DFT results

compound & symmetry & theory & remark & ΔE$_f$ [eV atom⁻¹] & experimental value \\
\hline
NbAsBr & Cm & PBE & doubtful: the cells may differ in a second way, such as a distortion that only some of them made, so their differences needn't come from the stated change & -0.44 & - \\
NbO & Pm-3m, No. 221 & PBEsol & - & -2.12 & formation enthalpy -406 kJ/mol (298 K) \\